Computed values

| Compound | Symmetry | Theory | Remark | Result |
|---|---|---|---|---|
| Na2WO2F4 | C2/m | r2SCAN+D3(BJ) | doubtful | harmonic average of the effective mass of holes over crystal directions 2.975 m₀ |
| ZrRuAl$_2$ | F$\bar{4}$3m, no. 216 | GLLB-SC | - | harmonic average of the effective mass of holes over crystal directions 0.485 m₀ |
| GaBiIn2S6 | Cm | HSE06+D3(BJ) | - | harmonic average of the effective mass of holes over crystal directions 0.757 m₀; highest Gamma-point phonon wavenumber of the calculated cell 365.6 1/cm |
| ordered Ba$_{0.5}$Ca$_{0.5}$TiO$_3$ | R3, no. 146 | AK13 | - | harmonic average of the effective mass of holes over crystal directions 2.733 m₀ |